LAK on r2SCAN geometries gives an O atom (bonded to 4 In; 2.57 Å from the defect) at an O vacancy holding one H (charge -1; as H on metal; the missing O was bonded to 3 In and 1 Ga; nearest metals In at 1.8 Å, Ga at 1.9 Å, In at 2.4 Å, In at 2.8 Å and In at 3.4 Å) in amorphous In-Ga-Zn oxide (In:Ga:Zn = 10:1:1) (remark: such values missed their lab check; a learned potential made the glass; it may ionize in a larger cell; metals trap two of the electrons, and in HSE06 such forms are almost never as stable as charge +1) a ¹⁷O QCC (C_Q) of -3.35 MHz.
PBEsol gives the [11-2]-oriented open step on the titanium-terminated (111) face of cubic titanium nitride in Fm-3m, No. 225 ((375) vicinal, terrace width 7.4 Å, one-layer-high step, no reconstruction, 2nd most stable edge termination in PBEsol at μ midway between the elemental limits, lowest-CN atom Ti (CN = 2), stoichiometric, 4-coordinated Ti (cutoff 2.53 Å)) an outward relaxation perpendicular to the vicinal surface relative to the bulk-terminated position of -0.12 Å, a mean bond-length relaxation (d − d_bulk)/d_bulk of -2.5 % and an εd − EF (occupied states only) of -2.90 eV.
HISS gives a Si dangling bond (backed by three O) with added Br near the interface of SiO2 on Si0.75Ge0.25(001) strained to Si (3.6 Å into the amorphous SiO2 from interface 2) (remark: one site in one model; the site was built around H, so may be tight; a lower structure may be missing; not checked against measurements) an Eb(Br) at constant q = 0 (vs. free Br atom, Eb > 0 means bound) of 4.22 eV, a bromine binding energy referenced to the free atom (Fermi energy at the Si0.75Ge0.25 valence-band maximum, positive if favourable) of 4.21 eV, a binding energy relative to an isolated Br atom with the Fermi level at midgap of Si0.75Ge0.25 (positive = bound) of 4.22 eV and an energy cost of removing the bound Br as a free atom with EF at the conduction band edge of Si0.75Ge0.25 of 4.22 eV.
r2SCAN predicts that Al substituting for Ga, with H added, near the a-Al2O3/a-InGaZnO4 interface (depth in a-InGaZnO4 = 2.6 Å, relative to interface 2) (remark: one site in one model; includes a wider rearrangement of the stack; not checked against measurements) has a H dissociation energy to interstitial H 4.7 Å into a-InGaZnO4, EF at the VBM of a-InGaZnO4 of -0.08 eV, an Eb (positive if bound) vs. interstitial H 4.7 Å into amorphous InGaZnO4, EF at mid-gap of amorphous InGaZnO4 of -0.08 eV and an Eb (positive if bound) vs. interstitial H 4.7 Å into amorphous InGaZnO4, EF at the conduction band minimum of amorphous InGaZnO4 of -0.08 eV.
r2SCAN predicts that an O atom (bonded to 2 In and 2 Ga; 2.77 Å from the defect) at an O vacancy holding two H (charge +2; as one H on metal and a hydroxyl; the missing O was bonded to 1 In and 2 Ga; nearest metals Ga at 1.9 Å, Ga at 2.2 Å, In at 2.8 Å, In at 3.4 Å and In at 3.5 Å) in amorphous In-Ga-Zn oxide (In:Ga:Zn = 3:1:1) (remark: such values missed their lab check; a learned potential made the glass) has a ¹⁷O QCC (C_Q) of 2.71 MHz and a quadrupole asymmetry parameter η of 0.40.
r2SCAN with semicore states predicts that an O atom (bonded to 3 Ga at 1.86 to 1.97 Å) in amorphous indium-gallium oxide (1:2 In:Ga) (no defects, quench #8) (remark: such values missed their lab check; a learned potential made the glass) has a ¹⁷O QCC (C_Q) of 5.65 MHz.
HSE06 at r2SCAN's lattice gives Si at the Al position complexed with Y at the Al position (Si_Al–Y_Al) in aluminum nitride (charge state +1, C1 symmetry) an average distance between the defect Si atom and 4 neighboring N atoms of 1.765 Å.
LAK on r2SCAN geometries gives an In atom (bonded to 6 O; 3.20 Å from the defect) at an O vacancy holding one H (charge -1; as H on metal; the missing O was bonded to 1 In, 1 Ga and 2 Zn; nearest metals Ga at 2.0 Å, Zn at 2.1 Å, Zn at 2.1 Å, In at 2.5 Å and Ga at 3.3 Å) in amorphous 3:1:2 indium-gallium-zinc oxide (remark: such values missed their lab check, which had only other elements; a learned potential made the glass; it may ionize in a larger cell; metals trap two of the electrons, and in HSE06 such forms are almost never as stable as charge +1) a nuclear quadrupole interaction constant C_Q(¹¹⁵In) of 286 MHz.
r2SCAN+rVV10 predicts that one CH4 molecule in a-TiSi2O6 (at one cell's bottleneck, in a ring of 2 Ti, 5 Si and 7 O atoms, centred 1.8 Å from the nearest atom of the undisturbed glass, closest contact H to O 1.99 Å, at the transition state) (remark: a learned potential made the glass; bonds of the glass change; a lower path may be missing) has a QTAIM charge of the molecule of 0.02 e, a largest bond distance within the molecule of 1.097 Å, a largest single-atom displacement of the glass network of 1.00 Å and a host strain energy of 1.00 eV.
one-shot HSE06 on r2SCAN+rVV10 orbitals and geometries gives a free-standing (100) film of 6 cation layers cut from cubic (Fm-3m) ZrO2 (with 1 H2O taken up on each face per 26 Å² cell) (remark: the same calculation in r2SCAN+rVV10 missed its lab check; the film left that phase as it relaxed, and what it became depends on the search; the bare film was held to its symmetry) an average adsorption energy E_ads per H2O molecule, referenced to the clean slab (negative if favourable) of -3.647 eV.
HSE06 gives S at the O position complexed with a Si vacancy (S_O–V_Si) in alpha-quartz silica (most stable geometry for each charge state) (remark: depends on the cell's size; not checked against measurements) a (0/-2) charge transition level above the VBM at -1.5% hydrostatic volume change of 5.388 eV, a (0/-2) charge transition level above the VBM at +1.5% hydrostatic volume change of 5.322 eV, a (0/-2) charge transition level above the VBM at -2% biaxial strain in the (001) plane of 5.384 eV, a defect level E(0/-2) − Ev in the most stable orientation, uniaxially stressed along [100] to -1% strain of 5.377 eV and a defect level E(0/-2) − Ev in the most stable orientation, uniaxially stressed along [100] to +1% strain of 5.357 eV.
r2SCAN+rVV10 gives polar orthorhombic (Pca21) ZrO2 with Sr on 3.12% of the cation sites and Nb on 6.25% of the cation sites (stress-free, one quasi-random Zr29Nb2SrO64 cell, uniform polarization reversal with oxygen crossing the cation planes, through Pbcm) a volume per cation at the transition state of 33.29 Å3 and a calculated energy gap (at the transition state) of 3.7 eV.
PBE0-D3(BJ)//ωB97X-D3(BJ) predicts that an intermediate of the gas-phase ligand exchange Mo(CH2CHCH2)Cp(CO)2 + TiCl4 → MoCpCl(CO)2 + Ti(CH2CHCH2)Cl3 (on the singlet surface, new bonds made with the old ones still present) (remark: not checked against measurements) has an enthalpy change from the free reactants at 298 K of 70.6 kJ mol⁻¹.
r2SCAN+rVV10 predicts that a zero-bias (short-circuit) capacitor with Rh(110) contacts on both sides of a P21/c ZrO2(001) layer (8 cation planes thick, polar-phase lattice imposed, twofold axis a aligned with the polar phase's long axis, fcc rhodium strained to the film, atomically sharp single-domain model) (remark: not checked against measurements) has an electric field across the film thickness (magnitude) of 0.0 MV/cm.
PBEsol gives RuO2 in P42/mnm (rutile-type structure, in shear on (110) along [001], other stresses relaxed) (remark: past the first instability in r2SCAN) a Cauchy shear stress at 28% shear strain of 28.9 GPa.
r2SCAN gives an O atom (bonded to 1 In and 2 Ga; 2.97 Å from the defect) at an O vacancy (charge +2; the missing O was bonded to 1 In and 2 Ga; nearest metals Ga at 2.1 Å, Ga at 2.4 Å, In at 2.5 Å, Ga at 3.6 Å and Ga at 3.6 Å) in amorphous indium-gallium oxide (1:5 In:Ga) (remark: such values missed their lab check; a learned potential made the glass; includes a lasting rearrangement of the glass; the sign means little, as η is near 1) a ¹⁷O QCC (C_Q) of 5.74 MHz and a quadrupole asymmetry parameter η of 0.91.
binary-encounter-Bethe (BEB) theory on Hartree-Fock orbitals with an ωB97M-V threshold gives gaseous InCl(OtBu) (name: (tert-butoxo)chloroindium) (remark: this method missed its lab check) a peak value of the total electron ionisation cross-section Q_ion of 18.5 Å².
LAK with a full core hole on r2SCAN geometries predicts that an O atom (of a hydroxyl; neighbours Ga at 1.91 Å (which has 4 O), Ga at 1.98 Å (5 O), In at 2.50 Å (6 O); H at 0.983 Å; 0.98 Å from the defect) at interstitial H (charge +1; as a hydroxyl; nearest metals Ga at 2.4 Å, Ga at 2.5 Å, Ga at 2.8 Å, Ga at 2.8 Å and In at 3.2 Å) in amorphous 2:3:1 indium-gallium-zinc oxide (remark: such values missed their lab check; a learned potential made the glass) has a defect-induced shift of the same atom's O K-edge onset of 2.56 eV and a change in oxygen K-edge X-ray absorption centroid energy from that of the same atom without the defect of 1.13 eV.
HSE06 ΔSCF on r2SCAN+rVV10 geometries gives a Cl atom (in ClH2Si; bonded to Si, and to Cu of the surface) of reacted SiH2Cl2 (split into ClH2Si (on Cu and O) and Cl (on Cu)) on pristine Cu2O(111) (adsorbate coverage of 0.81 per nm²) (remark: not checked against measurements; another termination may be more stable; the surface is metastable, as it has a lower form; includes a rearrangement of the slab; other products may be lower) a Cl 2p3/2 core-level shift (CLS) from the line of Cl bound to Si in gas-phase SiH2Cl2 of -1.06 eV.
r2SCAN+rVV10//rev-vdW-DF2 gives the elementary step IrCl(CO)3* → IrCl(CO)2* + CO* over Ir(111) in the presence of 5.8 preadsorbed CH3 species per nm² (slab cell with a surface area of 1.03 nm²) (remark: the same calculation in rev-vdW-DF2 missed its lab check on clean surfaces' barriers; an adsorbed state may be short-lived; the saddle has no imaginary mode on a rigid slab; the layer rearranges into a higher form than its reference, and a lower one may exist) an intrinsic activation energy of the surface step, from the adsorbed reactant of 0.31 eV.
PBEsol on HSE06 geometries gives Hg at the Ga position (Hg_Ga) in gallium nitride (charge +1, spin 1, about Cs symmetry, nucleus: Ga with 4 N at 1.93 to 1.95 Å, 3.91 Å from the atom with the most spin, mean of 2 alike) (remark: the isotropic part lacks core polarization) an isotropic hf interaction constant a of ⁶⁹Ga of -12.2 MHz and a b(⁶⁹Ga) (axial hf term, A∥ = a + 2b) of 1.22 MHz.
r2SCAN+rVV10 gives a surface Si atom (bonded to 3 N, and to Cl of the adsorbate; 0.5 Å above the adsorbate-free surface's top heavy atom; one of 2 alike) beside reacted AlCl3 (split into AlCl (on N) and 2 × Cl (on Si)) on adsorbate-free β-Si3N4(10-10) (adsorbate coverage of 0.76 per nm²) (remark: other products may be lower) a minimum bond distance r_min(Si–N) of 1.71 Å, a maximum Si–N bond length of 1.78 Å and a bond length between surface Si and adsorbate Cl of 2.03 Å.
DD-PBE0 on r2SCAN geometries predicts that interstitial Y in amorphous Zr2Al2O7 (defect charge +3, EF at mid-gap, mean over cells (lowest-energy site in each)) (remark: not checked against measurements; a learned potential made the glass) has an E_sol (ref. free Y atom) of -9.27 eV.
rev-vdW-DF2 gives acac adsorbed on Al/Cu-terminated η2-CuAl(001) (axes b < c < a) (acac: acetylacetonate) a Bader charge on the adsorbate (net) of -1.06 e, a ΔΦ (after minus before adsorption) at one adsorbate per 1.23 nm² of -0.72 eV and a maximum harmonic vibrational wavenumber of the adsorbate of 3109 cm^-1.